Simulation summary

Within r²SCAN+D3(BJ), Cl substituting for Te in Zn4Se3Te (Pmm2) (1 in 4) is found to have a lattice constant a of 4.169 Å, a lattice constant b of 8.463 Å, a lattice constant c of 5.271 Å, a mean distance from the doped site to its 4 nearest neighbours of 2.575 Å and a change in volume per atom of -1.474 %.

Within DFT (PBEsol), the (110) facet of NbNiSn (F-43m) (film 8.4 angstroms in thickness) (remark: doubtful) is found to have a density of states within about 0.2 eV of the Fermi level of 0.581 states/eV per atom.

Within DFT (r2SCAN), a (110) thin film of Sr2AuBi (thickness ≈ 8 Å, As substituted for the outermost Bi) is found to have an electron affinity of 2.61 eV.

SrCa2Mg2Ga2 (R-3m) was studied in DFT (r2SCAN), where its volume equals 28.4 Å³/atom.

Within hybrid DFT (HSE06), Ag4Au5Cu (P2/m) is found to have a density of states within about 0.4 eV of the Fermi level of 0.211 states/eV per atom.

A neutral mercury-on-zinc antisite (next to 2 Se and 2 Te) in Hg3Zn2Se2Te3 (Cm) (30-site supercell, all Δμ = 0 relative to the elemental phases) was studied in r²SCAN+rVV10+SOC (remark: doubtful: it includes the strain energy of another functional's geometry), where its formation energy equals 0.70 eV.

Fluorine at the oxygen position (3-fold site) in fergusonite gadolinium niobate (1 out of 16) was studied in DFT (r2SCAN) (remark: doubtful: it includes the strain energy of another functional's geometry), where its substitution energy equals 0.52 eV.

Within r²SCAN+SOC, vanadium at the gold position in A15 Ti3Au (1 out of 8) (remark: doubtful: it includes the strain energy of another functional's geometry) is found to have a substitution energy of 2.38 eV.